Calculated properties

Within scalar-relativistic MP2, an isolated neutral Ti–Au atom pair (lowest-energy electronic solution found, vs. two non-interacting atoms) (remark: not checked against measurements) is found to have an interaction energy at a separation of 1 Å of 155.6 eV, an interaction energy at a separation of 1.1 Å of 97.28 eV, an interaction energy at a separation of 1.2 Å of 61.08 eV, an interaction energy at a separation of 1.3 Å of 38.41 eV, an interaction energy at a separation of 1.4 Å of 23.87 eV and an interaction energy at a separation of 1.5 Å of 14.58 eV.
BF2(a) → BF(a) + F(a) on the Mo(111) facet was studied in optB88-vdW//rev-vdW-DF2 (remark: the same calculation in rev-vdW-DF2 missed its lab check), where its forward activation barrier from the adsorbed reactant equals 0.50 eV.
substitutional N at the O site in amorphous InGaZnO4 quenched at 3 K/ps (averaged over sites, Fermi level at EC, chemical potentials from ½N2 and ½O2) was studied in r²SCAN (remark: a learned potential made the glass; not checked against measurements, and a related check on crystals missed), where its charged-state formation energy (q = +1) equals 5.46 eV and its charged-state formation energy (q = -1) equals 3.96 eV.
wurtzite GaN co-doped with Ca (33.3% of cation sites) and Ta (16.7% of cation sites) (zero stress, one Ga24Ca16Ta8N48 SQS supercell, coherent switching path through the planar layered-hexagonal structure) was studied in r2SCAN+rVV10, where its average anion displacement during polarization switching, measured against the cations equals 1.184 Å and its mean effective charge of an anion over its switching displacement equals -3.14 e.
Within PBE0-D3(BJ)//ωB97X-D3(BJ), the gas-phase dissociation YCl2(OEt) → YCl(OEt) + Cl (remark: not checked against measurements) is found to have a bond strength (BDE, 0 K) of 5.21 eV.
A C atom (in C2H3O2; bonded to 2 O and C) of reacted acetic acid (split into C2H3O2 (on Hf) and H (on O)) on OH-terminated m-HfO2(001) (7.6 bridging OH nm⁻²) (areal coverage of 0.95 per square nanometer) was studied in HSE06 ΔSCF on r2SCAN+rVV10 geometries (remark: not checked against measurements; other products may be lower; less sure, as electrons probably drifted into a level that the hole pulls down), where its C 1s XPS chemical shift referenced to the C atom bonded to C and 2 O in the free AcOH molecule equals -1.60 eV.
The reaction O-[C5H13O2Si]* + HfCp2Me2 → O-Hf(C5H5)2Me* + [C5H13O2Si]Me (HfCp2Me2 = bis(cyclopentadienyl)dimethylhafnium) at a full inhibitor layer of trimethoxy(propyl)silane (bound by Si(nPr)(OMe)3 + H* → SiC5H13O2* + CH4O; 2.8 per nm²) on OH-terminated amorphous SiO2 (4.1 OH nm⁻²) (surface cell area 1.45 nm²) was studied in optB88-vdW//r2SCAN+rVV10 (remark: not checked against measurements; from a constrained structure, not a true saddle; one patch of a glass that a learned potential made; the slab has a lower form), where its ETS − E(separated reactants) equals 2.46 eV and its activation barrier relative to the adsorbed state equals 3.28 eV.
Within harmonic transition-state theory on r2SCAN+rVV10//rev-vdW-DF2, the surface step Ir(CH2CHCHCH2)* + O* → Ir* + CH2CHCHCH2O* on an Ir(211) surface (remark: the same calculation in rev-vdW-DF2 missed its lab check on barriers; the saddle is only one stage's, and another may be higher; a much lower path may exist; DFT didn't follow the whole path) is found to have a 200 °C forward rate constant per site at unit coverages, log10(k/s⁻¹) of -19.5, a 300 °C forward rate constant per site at unit coverages, log10(k/s⁻¹) of -13.9, a 400 °C forward rate constant per site at unit coverages, log10(k/s⁻¹) of -10.0 and a log10(k_rev/s⁻¹) at 300 °C, per site at unit coverages of -5.7.